[PBEsol+D3(BJ)-ATM] NaMgP (#129): theoretical band gap = 1.83 eV